KOH in Cmc2_1, orthorhombic by r2SCAN meta-GGA => K 3p PDOS per atom integrated over occupied states 6.0, mean energy of the filled potassium 3p states measured from the valence band edge -11.94 eV, O 2p PDOS per atom integrated over occupied states 5.2, mean energy of the filled oxygen 2p states measured from the valence band edge -1.34 eV, H 1s PDOS per atom integrated over occupied states 0.3, mean energy of the filled hydrogen 1s states measured from the valence band edge -4.23 eV
Y3RuPt2In2Sn in Amm2 by r2SCAN meta-GGA => Y 4d PDOS per atom integrated over occupied states 2.0, band center ε_4d − EF of occupied Y states -2.60 eV, Ru 4d PDOS per atom integrated over occupied states 7.5, band center ε_4d − EF of occupied Ru states -1.85 eV, Pt 5d PDOS per atom integrated over occupied states 9.0, band center ε_5d − EF of occupied Pt states -3.40 eV
Sn2ScBa3O9 in P-3m1, trigonal by r2SCAN meta-GGA => Ba 5p PDOS per atom integrated over occupied states 5.9, band center ε_5p − EF of occupied Ba states -10.24 eV, Sc 3d PDOS per atom integrated over occupied states 1.3, band center ε_3d − EF of occupied Sc states -2.14 eV, Sn 5s PDOS per atom integrated over occupied states 0.6, band center ε_5s − EF of occupied Sn states -6.16 eV
C15H11CuN11 in P-1, triclinic by r2SCAN+rVV10 => Cu 3d PDOS per atom integrated over occupied states 9.3, mean energy of the filled copper 3d states measured from the valence band edge -2.12 eV, C 2p PDOS per atom integrated over occupied states 2.5, mean energy of the filled carbon 2p states measured from the valence band edge -5.50 eV, N 2p PDOS per atom integrated over occupied states 3.3, mean energy of the filled nitrogen 2p states measured from the valence band edge -4.60 eV